Simulation summary

compound  symmetry  system  theory  remark  result
B-Nb2O5  C2/c  Ag on Nb's site  r2SCAN  this charge state isn't settled  Bader charge of the Ag atom (defect charge -1) 1.53 e; Bader charge of the Ag atom (defect charge -2) 1.40 e
ceria (cerium dioxide)  Fm-3m  Ag at the Ce position  r2SCAN  -  Bader charge of the Ag atom (defect charge +4) 1.26 e; Bader charge of the Ag atom (defect charge -1) 1.20 e; Bader charge of the Ag atom (defect charge -2) 1.03 e; Bader charge of the Ag atom (defect charge -3) 0.75 e
zinc-blende AlP  -  silver at the aluminum position (Ag_Al)  r2SCAN  -  Bader charge of the Ag atom (defect charge +1) 0.22 e; Bader charge of the Ag atom (defect charge -2) 0.10 e
rhombohedral YOF  R-3m  Ag on Y's site  r2SCAN  this charge state isn't settled  Bader charge of the Ag atom (defect charge +3) 1.25 e; Bader charge of the Ag atom (defect charge 0) 1.22 e